Simulation summary

DFT (PBEsol) run on Ir3Pt9Al4 (Amm2, No. 38) finished: density of states N(E) averaged over approximately EF ± 0.4 eV = 0.638 states/eV per atom
HSE06 hybrid DFT run on TaNbNi2Si2 (Pmn2_1, No. 31) finished: density of states N(E) averaged over approximately EF ± 0.4 eV = 0.396 states/eV per atom
OFR2 run on Zr3Ti3C2N4 (Pmm2, No. 25), uniaxially strained by +2.4% along [010], zero transverse strain finished: density of states N(E) averaged over approximately EF ± 0.4 eV = 0.356 states/eV per atom
AM05 run on Ti3Co5Al4 (Pmm2, No. 25), biaxial ε∥ = +4.5%, (010) plane finished: density of states N(E) averaged over approximately EF ± 0.4 eV = 0.755 states/eV per atom, spin polarization ratio near the Fermi energy = -2.40 %, largest on-site spin moment = 0.161 Bohr magnetons